Simulation summary

Calculations on BN(C(CH3)(NCH3))(CH3)* → Me-amd* + B* on Rh(111) (Me-amd: N,N'-dimethylacetamidinate) with harmonic transition-state theory on RPBE//rev-vdW-DF2 yield a log10(k1/s⁻¹), forward step, T = 200 °C of -5.4, a log10(k1/s⁻¹), forward step, T = 300 °C of -2.3, a log10(k1/s⁻¹), forward step, T = 400 °C of -0.1 and a log10 of the reverse rate constant in s⁻¹ at 300 °C, per site at unit coverages of 7.9.
With harmonic transition-state theory on rev-vdW-DF2, we obtain for the reaction Ru(dmpd)* + O* → Ru* + CH3C(CH2)CHC(CH2)(CH3)O* on Ru(10-15) (dmpd: 2,4-dimethylpentadienyl) (remark: this method missed its lab check on barriers; a much lower path may exist; an earlier saddle may be higher) a log10 k_fwd (s⁻¹ per site, unit coverages) at 200 °C of -11.0, a log10 k_fwd (s⁻¹ per site, unit coverages) at 300 °C of -6.8, a log10 k_fwd (s⁻¹ per site, unit coverages) at 400 °C of -3.9 and a log10 of the reverse rate constant in s⁻¹ at 300 °C, per site at unit coverages of 7.4.
With harmonic transition-state theory on rev-vdW-DF2, we obtain for the decomposition of surface-bound CH2CHCH to surface-bound CHCHCH and hydrogen adatom on Co(0001) (remark: this method missed its lab check on barriers) a log10(k1/s⁻¹), forward step, T = 200 °C of 10.0, a log10(k1/s⁻¹), forward step, T = 300 °C of 10.6, a log10(k1/s⁻¹), forward step, T = 400 °C of 11.0 and a log10 of the reverse rate constant in s⁻¹ at 300 °C, per site at unit coverages of 8.9.
Calculations on the reaction Al(N(CH3)2)(CH3)* → Al(N(CH3)2)* + CH3* on Mo(321) with harmonic transition-state theory on r2SCAN+rVV10//rev-vdW-DF2 (remark: the same calculation in rev-vdW-DF2 missed its lab check on barriers) yield a log10(k1/s⁻¹), forward step, T = 200 °C of 11.1, a log10(k1/s⁻¹), forward step, T = 300 °C of 11.3, a log10(k1/s⁻¹), forward step, T = 400 °C of 11.4 and a log10 of the reverse rate constant in s⁻¹ at 300 °C, per site at unit coverages of 4.8.
With harmonic transition-state theory on RPBE//rev-vdW-DF2, we obtain for the surface reaction CCN* → C2* + N* on the Si-terminated MnP-type RhSi(011) surface (axes b < a < c) a log10(k1/s⁻¹), forward step, T = 200 °C of -14.4, a log10(k1/s⁻¹), forward step, T = 300 °C of -9.6, a log10(k1/s⁻¹), forward step, T = 400 °C of -6.3 and a log10 of the reverse rate constant in s⁻¹ at 300 °C, per site at unit coverages of 1.3.
With harmonic transition-state theory on rev-vdW-DF2, we obtain for the reaction HCOOH* → HCO* + OH* on Ir(111) precovered with 11.6 F per nm² (1.03 nm² cell) (remark: this method missed its lab check on clean surfaces' barriers) a log10(k1/s⁻¹), forward step, T = 200 °C of 5.9, a log10(k1/s⁻¹), forward step, T = 300 °C of 7.0, a log10(k1/s⁻¹), forward step, T = 400 °C of 7.8 and a log10 of the reverse rate constant in s⁻¹ at 300 °C, per site at unit coverages of 9.8.
With harmonic transition-state theory on RPBE//rev-vdW-DF2, we obtain for the surface reaction TiH* → Ti* + H* on the N/Ti-terminated TiN(100) surface a log10(k1/s⁻¹), forward step, T = 200 °C of 0.8, a log10(k1/s⁻¹), forward step, T = 300 °C of 2.9, a log10(k1/s⁻¹), forward step, T = 400 °C of 4.3 and a log10 of the reverse rate constant in s⁻¹ at 300 °C, per site at unit coverages of 11.2.
Calculations on Mo–Br bond cleavage (MoBr* → Mo* + Br*) on the O-covered (12.1 atoms/nm²) Si termination of tetragonal MoSi2(112) (lateral cell area: 1.24 nm²) with harmonic transition-state theory on r2SCAN+rVV10//rev-vdW-DF2 (remark: the same calculation in rev-vdW-DF2 missed its lab check on clean surfaces' barriers; the surface itself rearranges; the layer rearranges into a higher form than its reference, and a lower one may exist; the layer has a lower arrangement that the search missed; may include a further rebuilding of the surface) yield a log10(k1/s⁻¹), forward step, T = 200 °C of 9.3, a log10(k1/s⁻¹), forward step, T = 300 °C of 9.8 and a log10(k1/s⁻¹), forward step, T = 400 °C of 10.2.
Calculations on the surface reaction AlH(CH3)2F* → AlH(CH3)2* + F* on the Al-terminated γ-TiAl(110) surface with harmonic transition-state theory on rev-vdW-DF2 (remark: this method missed its lab check on barriers) yield a log10(k1/s⁻¹), forward step, T = 200 °C of 6.3, a log10(k1/s⁻¹), forward step, T = 300 °C of 7.3, a log10(k1/s⁻¹), forward step, T = 400 °C of 7.9 and a log10 of the reverse rate constant in s⁻¹ at 300 °C, per site at unit coverages of 10.0.
Calculations on the reaction Ir(CH3C(O)CHC(CH2)O)(acac)2* → Ir(acac)2* + CH3C(O)CHC(CH2)O* on Si-terminated IrSi(011) (axes b < a < c) (acac: acetylacetonate) with harmonic transition-state theory on RPBE//rev-vdW-DF2 (remark: the barrier may be too low, as DFT didn't follow the whole path; DFT didn't follow the whole path) yield a log10(k1/s⁻¹), forward step, T = 200 °C of -2.1, a log10(k1/s⁻¹), forward step, T = 300 °C of 0.5, a log10(k1/s⁻¹), forward step, T = 400 °C of 2.3 and a log10 of the reverse rate constant in s⁻¹ at 300 °C, per site at unit coverages of -24.6.
With harmonic transition-state theory on optB88-vdW//rev-vdW-DF2, we obtain for *SiH3 → *SiH2 + *H on NiSi2(111) (Si-terminated) (remark: the same calculation in rev-vdW-DF2 missed its lab check on barriers) a log10(k1/s⁻¹), forward step, T = 200 °C of 3.6, a log10(k1/s⁻¹), forward step, T = 300 °C of 5.1, a log10(k1/s⁻¹), forward step, T = 400 °C of 6.1 and a log10 of the reverse rate constant in s⁻¹ at 300 °C, per site at unit coverages of 6.9.
With harmonic transition-state theory on rev-vdW-DF2, we obtain for the decomposition of surface-bound SiCl3 to surface-bound SiCl2 and chlorine adatom on Ni(111) (remark: this method missed its lab check on barriers) a log10(k1/s⁻¹), forward step, T = 200 °C of 12.0, a log10(k1/s⁻¹), forward step, T = 300 °C of 12.1, a log10(k1/s⁻¹), forward step, T = 400 °C of 12.1 and a log10 of the reverse rate constant in s⁻¹ at 300 °C, per site at unit coverages of 6.9.
With harmonic transition-state theory on r2SCAN+rVV10//rev-vdW-DF2, we obtain for the dissociation of Ta(NH)Cl3* into Ta(NH)Cl2* and Cl* on N-terminated ε-TaN(10-11) (remark: the same calculation in rev-vdW-DF2 missed its lab check on barriers; no saddle, as the path falls straight to the products) a log10(k1/s⁻¹), forward step, T = 200 °C of 13.0, a log10(k1/s⁻¹), forward step, T = 300 °C of 13.1, a log10(k1/s⁻¹), forward step, T = 400 °C of 13.1 and a log10 of the reverse rate constant in s⁻¹ at 300 °C, per site at unit coverages of 3.4.
With harmonic transition-state theory on RPBE//rev-vdW-DF2, we obtain for the reaction Co(CH2CHCH2)* → Co* + CH2CHCH2* on Co/Si-terminated CoSi(100) precovered with 15.4 Si per nm² (lateral cell area: 1.17 nm²) (remark: the surface itself rearranges; the layer rearranges into a higher form than its reference, and a lower one may exist) a log10(k1/s⁻¹), forward step, T = 200 °C of 4.3, a log10(k1/s⁻¹), forward step, T = 300 °C of 5.9, a log10(k1/s⁻¹), forward step, T = 400 °C of 7.0 and a log10 of the reverse rate constant in s⁻¹ at 300 °C, per site at unit coverages of 0.4.
With harmonic transition-state theory on RPBE//rev-vdW-DF2, we obtain for Nb(CH3O)5* → Nb(CH3O)4* + CH3O* on Si-terminated NbSi2(10-12) (remark: the saddle has no imaginary mode on a rigid slab) a log10(k1/s⁻¹), forward step, T = 200 °C of 13.0, a log10(k1/s⁻¹), forward step, T = 300 °C of 13.1, a log10(k1/s⁻¹), forward step, T = 400 °C of 13.1, a log10 of the reverse rate constant in s⁻¹ at 300 °C, per site at unit coverages of 5.8 and a log10 of the probability of reaction per surface impingement from the gas at 300 °C of -9.6.
Calculations on *CH3CH2CH2CH3 → *CH3CH2CH2CH2 + *H on Al3Ti(110) (Al-terminated) with harmonic transition-state theory on rev-vdW-DF2 (remark: this method missed its lab check on barriers) yield a log10(k1/s⁻¹), forward step, T = 200 °C of -3.9, a log10(k1/s⁻¹), forward step, T = 300 °C of -1.2, a log10(k1/s⁻¹), forward step, T = 400 °C of 0.8, a log10 of the reverse rate constant in s⁻¹ at 300 °C, per site at unit coverages of 3.6 and a log10 of the probability of reaction per surface impingement from the gas at 300 °C of -13.8.